Computed values

## Ca2SCl2 (space group No. 166), 2D slab, thickness 1 layer
MACE-MPA-0+D3(BJ) (machine-learned potential) results
cleavage energy: 0.2 J/m²

## scheelite-type ZrGeO4, Re-on-Ge substitution (Re_Ge), 1 of 8 replaced
HSE results
remark: doubtful: it includes the strain energy of another functional's geometry
substitution energy: 3.0 eV

## Ba3In5 (space group No. 194), neutral In antisite on the Ba site (In_Ba) (18-fold site), 32-atom host supercell, Ba-rich regime
r²SCAN results
formation energy: 2.8 eV

## W2Ir5Pt (space group No. 38), neutral W vacancy defect (Vac_W) (site 2 of 2), 32-atom supercell
GGA-PBEsol results
density of states within about 0.4 eV of the Fermi level: 0.573 states/eV per atom

## Ca3Ga4Al2 (space group No. 12), neutral Al antisite on the Ca site (Al_Ca) (12-fold site), 27-atom host supercell, chemical potentials taken from the elemental phases
LDA results
remark: doubtful: it includes the strain energy of another functional's geometry
formation energy: 2.6 eV

## Zn3CuS4 (space group No. 215)
GGA-PBEsol results
elastic Debye temperature: 303.6 K

## LuTaN2O (space group No. 69)
GGA-PBEsol results
hole mass (harmonic mean over directions): 0.289 m_e
median energy of the optical transitions: 4.349 eV

## (11-20)-oriented FeCo7 surface (space group No. 187), film 4.9 angstroms in thickness
PET-OMat-S (machine-learned potential) results
surface energy: 2.5 J/m²

## Ta2NbWRu2 (space group No. 65)
HSE results
calculated band gap: 0.0 eV

## Sc8AgAu3Hg2Al2 (space group No. 8)
HSE12 results
density of states within about 0.4 eV of the Fermi level: 0.454 states/eV per atom

## GdNiAl4Ge2 (space group No. 166), Sn-on-Ge substitution (Sn_Ge), 1 of 8 replaced
HSE results
density of states within about 0.4 eV of the Fermi level: 0.186 states/eV per atom
spin polarisation near the Fermi level: 5.20 %
net spin moment of the cell: 27.97 μB
largest spin moment on one atom: 7.091 μB

## Na2Li3SbO5 (space group No. 8)
GGA-PBEsol results
formation energy: -1.8 eV per atom

## Mn2NiPd (space group No. 123)
LDA results
calculated band gap: 0.0 eV

## MgZn5O6 (space group No. 12)
rigid-ion Morse (force field) results
volume: 9 Å³ per atom

## (100)-oriented CsCu2Cl2I surface (space group No. 11), film 21.2 angstroms in thickness
r²SCAN results
ionization energy: 4.6 eV

## MgNbRuAl (space group No. 216), neutral Al antisite on the Nb site (Al_Nb), 32-atom host supercell, chemical potentials taken from the elemental phases
MACE-MPA-0 (machine-learned potential) results
formation energy: -0.1 eV

## beta-NaFeO2-type MgSiN2, Co-on-Si substitution (Co_Si), 1 of 8 replaced
M06-SX results
remark: doubtful: the run may have ended in a false, metastable or unconverged electronic or spin state
calculated widest gap near the Fermi level: 1.729 eV
calculated gap between filled and empty levels: 1.300 eV
net spin moment of the cell: 3 μB
largest spin moment on one atom: 2.539 μB
measured: undoped MgSiN2 (Pna21): band gap 5.6 eV (X-ray emission and absorption)

## (001)-oriented CaPdIn2 surface (space group No. 63), film 7.7 angstroms in thickness
r²SCAN results
remark: doubtful
density of states within about 0.2 eV of the Fermi level: 0.592 states/eV per atom

## Sc2ZrZn (space group No. 123), neutral Zn vacancy defect (Vac_Zn), 32-atom supercell
r²SCAN results
density of states within about 0.4 eV of the Fermi level: 1.038 states/eV per atom

## Hf10In3Sb3 (space group No. 189), neutral O interstitial defect (O_i), 32-atom host supercell, chemical potentials taken from the elemental phases
N12 results
remark: doubtful: it includes the strain energy of another functional's geometry
formation energy: -4.8 eV

## Rb2OsF2Cl4 (space group C2/m)
B3LYP results
calculated gap between filled and empty levels: 2.357 eV
largest spin moment on one atom: 1.156 μB

## (110)-oriented CrMn2C surface (space group No. 63), film 12.6 angstroms in thickness
MACE-MPA-0 (machine-learned potential) results
surface energy: 3.1 J/m²

## ZrO2 (space group Pca21)
LDA results
calculated widest gap near the Fermi level: 3.808 eV
calculated gap between filled and empty levels: 3.808 eV
measured: ZrO2 (phase not stated): band gap 5.8 eV

## Ca2Au4AgGa3 (space group P-4m2), Al substituting for Ga (8-fold site), 16.7% Al
GGA-PBEsol results
density of states within about 0.4 eV of the Fermi level: 0.415 states/eV per atom